## KFeSnO4 (space group Pnma)
PBE+U results
cell length a: 9.083 Å
b: 6.030 Å
c: 10.50 Å

## Cr5MnSb3 (space group Imm2)
DFT (PBE) results
cell length a: 7.925 Å
b: 11.54 Å
c: 6.913 Å

## Sn7Ni4Dy2Tm2 (space group #139)
DFT (PBE) results
cell length a: 14.69 Å
c: 5.712 Å

## Ni2PtCoSi4 (space group #11)
DFT (PBE) results
cell length a: 5.241 Å
b: 3.381 Å
c: 11.66 Å
ρ: 7.776 g cm⁻³
mean nearest-neighbour distance: 2.315 Å
cell angle beta (conventional cell): 90.20 °